Computed values

compound & space group & theory & result & experiment \\
\hline
Ca4Y2NiPt & Amm2 & r²SCAN & atomic volume 29.7 Å^3/atom & - \\
GeSb2Se4 & R-3m & r²SCAN & calculated electronic band gap 0.56 eV & - \\
K2Li2Be3F10 & Fdd2 & r2SCAN+rVV10 & ρ 2.43 g cm⁻³; E_compound − E_competing phases 10 meV/atom; cohesive energy of the solid 4.89 eV atom⁻¹ & - \\
WCrCo2B2 & Pmn21 & PBEsol & ρ 11.04 g cm⁻³; DOS(EF) 0.41 per eV per atom & - \\
RaBaZnN2 & P4/nmm & r2SCAN+rVV10 & bulk elastic modulus 59 GPa & - \\
K2GeO3 (potassium metagermanate) & Cmc2_1 & PBEsol & ρ 3.06 g cm⁻³ & K2GeO3 (phase not stated): density 3.4 g/cm³ (294.65 K) \\
BaPd2Al2 & I4/mmm & r²SCAN & atomic volume 22.0 Å^3/atom & - \\
Sc2InC & P6_3/mmc & PBEsol & magnetic moment per atom 0.00 Bohr magnetons per atom & - \\